* ReF₄ (Cmce): r²SCAN+rVV10 calculated density 7.03 g/cc, E_coh 4.48 eV atom⁻¹; vs lab value: ReF4 (tetragonal): density = 7.49 g/cm³ (298 K)
* PuV₂O₇ (Cmc2₁): r²SCAN calculated density 6.38 g/cc, E_compound − E_competing phases 61 meV per atom, E_coh 5.99 eV atom⁻¹
* ThNi2Pt3 (P6/mmm): r²SCAN calculated density 15.64 g/cc, E_compound − E_competing phases 27 meV per atom, E_coh 6.12 eV atom⁻¹, DOS at EF 0.88 per eV per atom
* antiperovskite La₃SnN: GGA-PBE calculated density 6.82 g/cc, E_coh 5.22 eV atom⁻¹, DOS at EF 0.67 per eV per atom
* FeCoAs (Pnma): r²SCAN calculated density 8.27 g/cc, E_compound − E_competing phases 198 meV per atom, E_coh 4.12 eV atom⁻¹, DOS at EF 0.60 per eV per atom
* Ca3MnNi8 (R3m): r²SCAN calculated density 6.13 g/cc, E_compound − E_competing phases 13 meV per atom, E_coh 4.03 eV atom⁻¹, DOS at EF 0.69 per eV per atom
* ThMnNi₄ (P6₃mc): r²SCAN calculated density 10.08 g/cc, E_compound − E_competing phases 78 meV per atom, E_coh 4.92 eV atom⁻¹, DOS at EF 0.62 per eV per atom
* AlSi₂O₅(OH) (P1), non-spin-polarized: r²SCAN+D4 calculated density 2.25 g/cc; vs lab value: AlSi2O5(OH) (pyrophyllite, P-1): density = 2.8 g/cm³
* BaMnZnP₂ (P4₂/mmc): r²SCAN calculated density 4.98 g/cc, E_compound − E_competing phases 16 meV per atom, E_coh 3.63 eV atom⁻¹
* CoMn₂O₆ (P4₂/mnm): r²SCAN+U calculated density 5.42 g/cc, E_compound − E_competing phases 65 meV per atom
* Cs2HgSbI6 (Fm-3m): r²SCAN calculated density 4.88 g/cc, E_compound − E_competing phases 46 meV per atom, E_coh 2.12 eV atom⁻¹, DOS at EF 0.22 per eV per atom
* B₄O₅F₂ (P1): r²SCAN+rVV10 calculated density 2.14 g/cc, E_compound − E_competing phases 25 meV per atom, E_coh 6.41 eV atom⁻¹
* GdInCl₆ (R-3): r²SCAN calculated density 3.73 g/cc, E_compound − E_competing phases 52 meV per atom, E_coh 3.72 eV atom⁻¹
* PdGeTeO₆ (P312): r²SCAN calculated density 6.50 g/cc, E_compound − E_competing phases 30 meV per atom, E_coh 4.15 eV atom⁻¹
* TaVW₂ (F-43m): r²SCAN calculated density 15.86 g/cc, E_coh 7.21 eV atom⁻¹, DOS at EF 0.86 per eV per atom
* HfFe₃B₂ (P6/mmm), non-spin-polarized: GGA-PBE calculated density 9.81 g/cc, E_coh 6.06 eV atom⁻¹, DOS at EF 1.30 per eV per atom
* RbFeMo₂O₈ (P-3m1): r²SCAN calculated density 3.65 g/cc, E_compound − E_competing phases -6 meV per atom, E_coh 5.37 eV atom⁻¹
* ScPt₂Al (Fm-3m): r²SCAN calculated density 11.98 g/cc, E_coh 5.93 eV atom⁻¹, DOS at EF 0.42 per eV per atom
* YRh₂PtGa₂ (Cmmm): r²SCAN calculated density 10.22 g/cc, E_compound − E_competing phases 22 meV per atom, E_coh 5.31 eV atom⁻¹, DOS at EF 0.44 per eV per atom
* KHgCd (Imm2): r²SCAN calculated density 6.27 g/cc, E_coh 0.99 eV atom⁻¹, DOS at EF 0.54 per eV per atom
* rutile FeO₂: r²SCAN calculated density 4.89 g/cc, E_compound − E_competing phases 0 meV per atom
* LuOCl (R-3m): r²SCAN+rVV10 calculated density 6.93 g/cc, E_compound − E_competing phases -114 meV per atom, E_coh 6.37 eV atom⁻¹
* Cs2NaAlSb2 (Ibam): GGA-PBE calculated density 4.03 g/cc, E_compound − E_competing phases -101 meV per atom, E_coh 2.38 eV atom⁻¹
* Cs₂KOsO₆ (P1): r²SCAN calculated density 4.04 g/cc, E_coh 4.10 eV atom⁻¹
* Sr₂FeInO₅ (Ima2): r²SCAN calculated density 5.34 g/cc, E_compound − E_competing phases 28 meV per atom, E_coh 5.15 eV atom⁻¹
* Ge₃As₄Te₂ (P-3m1): r²SCAN+rVV10 calculated density 5.57 g/cc, E_compound − E_competing phases 126 meV per atom, E_coh 3.19 eV atom⁻¹, DOS at EF 0.19 per eV per atom
* LaBe₂H₇ (Cm): r²SCAN calculated density 3.14 g/cc, E_coh 3.13 eV atom⁻¹
* Tl3CdSbO5 (C2/m): r²SCAN+rVV10 calculated density 8.19 g/cc, E_compound − E_competing phases 26 meV per atom, E_coh 3.74 eV atom⁻¹
* Lu(OH)2Cl (P21/m): r²SCAN+D4 calculated density 5.97 g/cc, E_compound − E_competing phases -40 meV per atom
* Yb₂Pb (P6₃/mmc): r²SCAN calculated density 10.53 g/cc, E_compound − E_competing phases -47 meV per atom, E_coh 2.93 eV atom⁻¹, DOS at EF 0.58 per eV per atom
* WMnB₂ (Pmc2₁): GGA-PBE calculated density 11.35 g/cc, E_compound − E_competing phases 13 meV per atom, E_coh 6.62 eV atom⁻¹, DOS at EF 0.33 per eV per atom
* MnFeInO₄ (R3m): r²SCAN+U calculated density 5.60 g/cc, E_compound − E_competing phases 30 meV per atom